| crystal | case | theory | remark | nuclear quadrupole coupling constant C_Q of ¹⁷O [MHz] | quadrupolar asymmetry |
|---|---|---|---|---|---|
| low-density a-InGaZnO4 model with ρ = 4.75 g·cm⁻³ | O atom (of a hydroxyl; neighbours Ga at 1.96 Å (which has 4 O), In at 2.23 Å (5 O), Zn at 2.25 Å (4 O); H at 0.969 Å; 0.97 Å from the defect) at interstitial H (charge -1; as a hydroxyl; nearest metals Ga at 2.4 Å, Zn at 2.6 Å, In at 2.6 Å, Ga at 3.0 Å and Ga at 3.1 Å) | LAK on r²SCAN geometries | such values missed their lab check; a learned potential made the glass; metals trap two of the electrons, and in HSE06 such forms are almost never as stable as charge +1; includes a lasting rearrangement of the glass | -7.39 | 0.53 |